Simulation summary

Formula, Method, Remark, Work of separation [J/m²]
"InTe (100) on top of Ba2TiO4 (001), lattice match 2", r2SCAN+rVV10, this method failed a lab check: work of separation, 0.489
Y2C (10-14) on top of GaSb (110), r2SCAN+rVV10, this method failed a lab check: work of separation, 1.54